crystal	space group	theory	remark	result
tetragonal Ti3V2Zn	P4/mmm, No. 123	r²SCAN + spin-orbit coupling	-	MAE per unit volume 0.081 MJ/m³; E_MCA 0.024 meV per magnetic atom
Cu0.5Zr0.32Si0.18 glass	-	DFT (r2SCAN)	a learned potential made the glass; the density missed its lab check	mean coordination by solid-angle shells 11.783; mean bond length by solid-angle shells 2.782 Å
tetragonal Cs2TcIBr5	I4mm, No. 107	r²SCAN + spin-orbit coupling	-	MAE per unit volume -0.50 MJ/m³; E_MCA -0.98 meV per magnetic atom
rhombohedral SrLa2Co	R3m, No. 160	DFT (r2SCAN)	-	average La Bader charge 0.69 e; average Co Bader charge -1.58 e